Simulation summary

Neutral copper at an interstitial site (Cu(i)) in potassium calcium trichloride (KCaCl3) in Cmcm (30-atom simulation cell, with respect to the elemental phases) was studied in LDA (remark: doubtful: it includes the strain energy of another functional's geometry), where its ΔEf equals 3.41 eV.

A neutral lithium monovacancy (V(Li)) in lithium hexafluorotitanate (Li2TiF6) in P-31m (27-atom simulation cell, with respect to the elemental phases) was studied in r2SCAN+D3(BJ)-ATM, where its ΔEf equals 7.84 eV.

Within LDA, a neutral Al vacancy in AlB4P3As2 in R3m (70-atom cell, from the pure elements) (remark: doubtful: it includes the strain energy of another functional's geometry) is found to have a ΔEf of 0.61 eV.

Within MS-PBEl, a neutral nickel monovacancy (V(Ni)) in Al3Ni2Ru in P-3m1 (36-atom simulation cell, with respect to the elemental phases) (remark: doubtful: it includes the strain energy of another functional's geometry) is found to have a ΔEf of 1.29 eV.